Ga3AsSb2 (Pmm2); r2SCAN; lattice parameter a: 4.233 Å; b: 12.70 Å; lattice parameter c: 5.960 Å
Cs2WBr6 (Fm-3m), (111) surface, 12.2 Å film; PBEsol; electronic DOS in a window of about ±0.2 eV centered on the Fermi energy: 1.306 states/eV per atom
tetragonal Hf₅Si₄ (P4₁2₁2, No. 92), Zr-on-Hf substitution (Zr_Hf) (6-fold site), 1 of 20 replaced; HSE06; electronic DOS in a window of about ±0.4 eV centered on the Fermi energy: 0.407 states/eV per atom
monoclinic ordered PtS₁.₅Se₀.₅ (Pm, No. 6); rev-vdW-DF2; mean atomic volume: 18.8 Å^3/atom